Q: What does r²SCAN give for one impact of a neutral 25 eV Xe atom on bare W(110) surface (normal incidence, aimed 0.1 Å from the topmost W atom, impact parameters 0.10 Å to top-layer W and 1.48 Å to W lying 2.1 Å below the top, slab temperature 0 K, at maximum force on the projectile) (remark: not checked against measurements; one trajectory, not a mean)?
A: The relative potential energy (reference: substrate at rest, projectile far from the surface) is 16.15 eV.

Task: estimate the r²SCAN result for one impact of a neutral 50 eV Ar atom on restructured variant of non-crystalline Si₃N₄ carrying both NH and F (polar angle 0°, aim offset 0.1 Å from the middle of the largest open gap between the top atoms, incoming line 0.24 Å from H (1.7 Å below top) and 0.37 Å from N (2.5 Å below top), 0 K substrate, at the moment the projectile feels the largest force) (remark: not checked against measurements; one trajectory, not a mean; a learned potential made the glass).
Answer: relative potential energy (reference: substrate at rest, projectile far from the surface) 12.56 eV